DFT results

| Crystal | Space group | Method | Remark | Net moment [μB/atom] |
|---|---|---|---|---|
| Mo2OsB2 | #127 | PBE | - | 0.0 |
| Rb5Cd2Tl11 | Amm2 | r2SCAN+rVV10 | - | 0.0 |
| Fe8Si3O16 | Cm | r2SCAN+U | - | 0.0 |
| Ba2FeUO6 | #225 | r2SCAN+U | - | 0.6 |
| K2SrCr2O8 | R-3m | r2SCAN+rVV10 | - | 0.0 |
| Cr2S3 | #70 | PBE | - | 0.0 |
| K2ZnSiO4 | Pc | PBE | - | 0.0 |
| RbScTi2O6 | #63 | r2SCAN | - | 0.0 |
| Li4Fe5MoO10 | #2 | r2SCAN+U | the magnetic order is undecided | 0.0 |
| PbCl2 | #225 | r2SCAN+rVV10 | - | 0.0 |
| Fe2SiO4F | #2 | r2SCAN+U | - | 0.0 |
| Ti4Sb2N | #139 | r2SCAN | - | 0.0 |
| SrCaCu | Fmmm | PBE | - | 0.0 |
| TlCo2PtO6 | #149 | r2SCAN | - | 0.0 |
| La3Au3Bi4 | #220 | PBE | - | 0.0 |
| Heusler LiRh2Si | - | r2SCAN | - | 0.0 |